Simulation summary

r2SCAN gives Ar at an interstitial site in ceria (CeO2) (#225) a Q_Bader(Ar), q = 0 of 0.00 e.

RPBE//rev-vdW-DF2 predicts that SiH4* → SiH3* + H* on Co/Si-terminated CoSi(100) with 0.6 iPr-dad per nm² (1.56 nm² cell, iPr-dad: 1,4-diisopropyl-1,4-diazabutadiene) (remark: an adsorbed state may be short-lived; the saddle has no imaginary mode on a rigid slab; the saddle is mainly another motion than the bond's breaking) has an E_TS − E_IS, with the adsorbed reactant as initial state of 0.18 eV.

HSE06-D3//r2SCAN+rVV10 gives Si2Cl6 adsorbed on fluorinated rutile TiO2(110), with 5.2 terminal F and 5.2 bridging F per nm² (coverage 0.87 per nm², intact) (remark: not checked against measurements; depends on the slab's thickness; the surface is metastable, as it has a lower form; at best metastable, as a reacted form is lower in r2SCAN+rVV10) an adsorption energy, defined as E(adsorbate/surface) − E(surface) − E(free adsorbate) of -0.74 eV.

r2SCAN predicts that Re on Zn's site in MgZnO2 (Pmc21) (an ordered alloy) (remark: this charge state isn't settled) has a d_min(Re–O), q = +1 of 1.91 Å and a magnitude of the Re displacement from its lattice site for defect charge +1 of 0.44 Å.

HSE06 gives an O vacancy holding one H (charge 0; as H on metal; the missing O was bonded to 3 Ga; nearest metals Ga at 1.7 Å, Ga at 2.2 Å, Ga at 2.4 Å, Ga at 3.1 Å and Zn at 3.5 Å) in amorphous Ga-Zn oxide (Ga:Zn = 5:1) (remark: not checked against measurements; a learned potential made the glass) an energy above the average of the two neighbouring charge states (positive values indicate a form that is never stable) of 0.57 eV.

RPBE on rescaled PBEsol geometries gives an unsupported (0001) film with a thickness of 1.19 nm, made of hexagonal Co (#194) (thickness: 6 atomic layers, adsorbate: F (ordered, top side only), coverage: 9.6 atoms/nm²) (remark: not checked against measurements) an adsorption energy per F atom relative to ½ F2 (negative = bound, no ZPE) of -2.81 eV.

RPBE predicts that migration of the He interstitial in alpha-Ta (path: the lowest for long-range travel) (remark: the same calculation in PBEsol missed its lab check) has a lowest principal value of the elastic dipole difference, saddle point minus orientation-averaged ground state (positive = expansive) of -0.1 eV, a middle eigenvalue of ΔP = P_saddle − ⟨P_ground state⟩, with ⟨ ⟩ the average over orientations (positive for lattice expansion) of 0.2 eV and a largest principal value of the saddle-point elastic dipole tensor relative to the orientationally averaged ground-state dipole tensor (positive for lattice expansion) of 1.1 eV.

LC-ωPBE-D3(BJ)/SMD//B3LYP-D4 with no outer waters predicts that the aqueous conversion of [Sn(C2H3O2)(OH)4(H2O)]⁻ (octahedral, singlet, ligand bound by 1 carboxyl O) to [Sn(C2H3O2)(OH)4]⁻ (octahedral, singlet, ligand bound by 2 carboxyl O) (balanced by liquid water; ligand, in any protonation state: acetate) (remark: not checked against measurements) has a ΔG°(25 °C) of -12.1 kJ/mol.

HSE06 ΔSCF predicts that an O atom (bonded to 1 Zn at 1.94 Å, 1 Ga at 1.99 Å and 1 In at 2.10 Å; 2.8 Å from the defect's centre; 6.6 Å into the amorphous InGaZnO4 from the other interface) at an O vacancy with added 2 H (charge +4; 6.3 Å into the amorphous InGaZnO4 from the interface) in a stack of amorphous Al2O3 on amorphous InGaZnO4 (remark: atoms' shifts narrowly missed their lab check; one small model of the interface; includes a wider rearrangement of the stack; an unsure alignment; the passivant doesn't stay bonded at the defect) has an O 1s CLS vs. mean BE inside defect-free a-InGaZnO4 of 0.82 eV.

HSE06 predicts that C on the B site complexed with S on the N site in cubic BN (#216) (charge +1, spin 1/2, about C3v symmetry, nucleus: S with 3 B at 1.77 Å and 1 C at 1.99 Å, part of the defect, 1.99 Å from the atom with the most spin) (remark: the isotropic part lacks core polarization) has an isotropic component of the sulfur-33 hyperfine interaction of 158 MHz and a ³³S anisotropic hf interaction constant b (A_parallel = a_iso + 2b) of 16.5 MHz.

r2SCAN predicts that an N vacancy with added 2 H near the interface of Si3N4 on Si(001) (3.7 Å into the amorphous Si3N4 from interface 1) (remark: one site in one model; the passivant doesn't stay bonded at the defect; not checked against measurements) has a binding energy (positive if bound) relative to 2 separate atoms of interstitial H 4.3 Å into the amorphous Si3N4 (Fermi level at the VBM of Si) of 0.17 eV and a binding energy (positive if bound) relative to 2 separate atoms of interstitial H 4.3 Å into the amorphous Si3N4 (Fermi level at mid-gap of Si) of 0.71 eV.

HISS predicts that Ta on the Ga site in zinc blende GaP (total magnetization (μB): 0 for q = +2, 1 for q = +1) has a generalized coordinate change ΔQ, charge states +2/+1 of 1.26 amu^½ Å and a maximum ionic displacement between the +2 and +1 charge states of 0.04 Å.

PBE0-D3(BJ) on r2SCAN+rVV10 geometries gives the reaction Mg-O + HCl → Mg-Cl + H-O of one molecule with one Mg-O bond in MgSiO3 (amorphous) (one site picked for a low TS, d(Mg–O) = 3.71 Å, CN(attacked Mg) = 5 O, CN(leaving O) = 2 Si + 1 Mg, angles to the bond at O = 66°, 116°, 143°) (remark: the same calculation in r2SCAN+rVV10 missed its lab check on reaction energies; a learned potential made the glass; other bonds change too; the search is unsure in glasses with a metal; the molecule falls apart with no barrier; the attacked bond doesn't fully break; counted from a lower form of the glass) a reaction energy relative to the gas-phase molecule and the pristine glass (negative = exothermic) of -0.86 eV.

ωB97X-D3(BJ) gives the pre-reactive complex for the protonolysis reaction Ga(C2H5)2(CH3O) + CH3OH → Ga(C2H5)(CH3O)2 + C2H6 in the gas phase (S = 0) a H-C bond distance (bond that forms during the reaction) of 3.49 Å and a MBO of the H–C bond that forms in the reaction of 0.00.

G0W0@ωB97X-D3(BJ)//ωB97X-D3(BJ) predicts that gaseous SnH2(SiH3) (name: dihydrido(silyl)tin) (remark: not checked against measurements) has a binding energy of occupied level 7 counted down from the HOMO, degenerate levels counted once of 16.2 eV and a binding energy of occupied level 8 counted down from the HOMO, degenerate levels counted once of 18.3 eV.

rev-vdW-DF2//r2SCAN+rVV10 predicts that the reaction Zr(acac)3* + F* → Zr vacancy + ZrF(acac)3(g) at a top Zr atom (originally bonded to 6 F) on amorphous ZrF4 (1.39 nm² cell) (remark: not checked against measurements; a state may be metastable; crowded by its periodic images; one site of one small amorphous model) has a ΔE_des of the etch product of 2.49 eV.

ωB97M-V/SMD//B3LYP-D4 predicts that the breaking of the Al–O bond in the [Al(OH)3-OSi(OH)3]⁻ cluster model of aluminum silicate by aqueous HF2⁻ (3 additional explicit water molecules, 1 M etchant, pathway in which the metal first binds the incoming group) (remark: this method missed its lab check; continuum solvation is poor at so high a charge; includes the metal's uptake of water; the metal may hold too few waters; forms with a further bridge, which can be much lower, were left out) has an electronic energy change from the isolated reactants to the first TS (aluminum–fluorine bond formation and hydrogen transfer) of -47.6 kJ/mol.

transition-state theory on r2SCAN+rVV10 predicts that the reaction Al-O + NH3 → Al-NH2 + H-O of one molecule with one Al-O bond in amorphous LaAlO3 (at one 1.78 Å bond picked for a low transition state, with the attacked Al bonded to 4 O, and the leaving O to 2 Al and 2 La at angles of 99°, 109° and 136° to the bond) (remark: not checked against measurements; a learned potential made the glass; other bonds change too; may be several orders of magnitude too high; the search is unsure in glasses with a metal; no tunnelling or back reaction) has a log10 of the reaction rate constant k in s⁻¹ at 25 °C, starting from the molecular precursor state beside the bond of 9.8.

HSE06 predicts that interstitial-type O defect near the boundary of non-crystalline ZrO2 on non-crystalline Al2O3 (0.2 Å inside amorphous Al2O3 from interface 2, 1×Al + 1×O + 2×Zr bonding in charge state 0, 2×Al + 1×Zr in charge state -2) (remark: one site in one model; a metastable level; the defect moves or rebonds away from this site; not converged with the cell's size; its depth differs with its charge; this method missed its lab check; includes rebonding) has an E − E_V of amorphous ZrO2 for the vertical -1 → -2 transition of 3.78 eV, a structural relaxation energy after vertical charging, q = -1 to q = -2 of 2.18 eV, an E − E_V of amorphous ZrO2 for the vertical -2 → -1 transition of 0.21 eV, a structural relaxation energy after vertical charging, q = -2 to q = -1 of 1.39 eV and an offset ΔQ of the potential energy minima in the configuration coordinate diagram, -1/-2 of 17.0 amu^½ Å.

PBEsol (partly with r2SCAN force constants) + T-matrix and Boltzmann transport predicts that W at a substitutional site in cubic C (#227) (-1 charge state with 1 unpaired e⁻, excluding scattering by free carriers) (remark: the same calculation in r2SCAN missed its lab check on dopants that give free carriers; leaves out scattering by the defect's spin or reorientation; rough, as its electronic state depends on the k-points; rough, as its distortion may be an artifact of one k-point; the force constants are rough; sensitive to a small gap between the defect's levels) has a defect density required to reduce the lattice thermal conductivity by 10% at 300 K of 8.1e+17 per cm³ and a defect density required to reduce the lattice thermal conductivity by 50% at 300 K of 1.2e+19 per cm³.

PBEsol on HSE06 geometries predicts that F on the O site complexed with F on the O site in cubic Y2O3 (#206) (charge +1, spin 1/2, about C1 symmetry, nucleus: Y with 6 O at 2.28 to 2.33 Å, 3.89 Å from the atom with the most spin) (remark: hardly checked against measurements for such a metal; this charge is never the stable one; the orbital term is left out, and may be large; the isotropic part lacks core polarization) has a ⁸⁹Y isotropic hyperfine coupling constant of -25.7 MHz and an anisotropic ⁸⁹Y hyperfine parameter b (A∥ = a + 2b) of -1.05 MHz.

r2SCAN gives the Cl_Ni–O_Ni pair (with O off-center) in cubic NiAl (#221) (CsCl structure, 108-atom host supercell, relaxed distance 3.03 Å, ideal site distance 2.86 Å, no common host neighbors, O with 4 Al and 1 Ni neighbors) a relaxation volume difference ΔΩ_rel (pair minus sum of isolated defects) of 1.7 Å³, a greatest distance moved by a host atom of 0.24 Å, a q_Bader(Cl) of -1.21 e, a nearest Cl–Al separation of 2.31 Å, an off-center displacement of Cl of 0.94 Å and a q_Bader(O) of -1.70 e.

PW6B95-D3(BJ)//ωB97X-D3(BJ) gives the gas-phase protolysis MoH2Cp2 + CH3CH2OH → MoH(CH3CH2O)Cp2 + H2 (remark: the same calculation in ωB97M-V missed its lab check on activation energies) an activation enthalpy at 298 K relative to the separated reactants on the singlet surface of 219.1 kJ/mol.

DD-r2SCAN gives Br on the O site in β-Ga2O3 (at the O site with 3 Ga neighbors (average distance 1.91 Å), spin moment 1 μB in the +2 charge state and 0 μB in the +1 charge state) (remark: one charge is never the lowest (negative U); the host also self-traps holes; such values missed their lab check) a vertical absorption energy for exciting a valence band electron to the defect at charge +2 of 2.38 eV.